First-principles data

At the r2SCAN+rVV10 level, the 121Sb Mössbauer spectrum of La2YSb3 (C2/m) shows an average isomer shift relative to InSb of 1.17 mm/s.
According to r2SCAN+U, MnIn2SbO8 (Cmmm) has a volume scaling exponent of the magnetic moment of 1.10 and a bulk modulus (K) of 177 GPa.